DFT results

Q: What does ωB97M-V//ωB97X-D3(BJ) give for gaseous Pt(OH)(Me-amd) (name: (N,N'-dimethylacetamidinato)(hydroxo)platinum)?
A: The N 2p component of the MO emptied upon vertical ionization is 61 %, the Pt 5d component of the MO emptied upon vertical ionization is 27 %, the H 1s component of the MO emptied upon vertical ionization is 7 % and the root-mean-square radius of the orbital emptied on vertical ionisation is 1.8 Å.

Task: estimate the ωB97M-V//ωB97X-D3(BJ) result for gaseous SbMe2(NiPr2) (name: (diisopropylamido)dimethylantimony).
Answer: N 2p component of the MO emptied upon vertical ionization 72 %, C 2p component of the MO emptied upon vertical ionization 19 %, C 2s component of the MO emptied upon vertical ionization 4 % and root-mean-square radius of the orbital emptied on vertical ionisation 1.7 Å

Task: estimate the ωB97M-V//ωB97X-D3(BJ) result for gaseous PMe2(NEtMe) (name: (ethylmethylamino)dimethylphosphine).
Answer: N 2p component of the MO emptied upon vertical ionization 65 %, C 2p component of the MO emptied upon vertical ionization 15 %, H 1s component of the MO emptied upon vertical ionization 11 % and root-mean-square radius of the orbital emptied on vertical ionisation 1.7 Å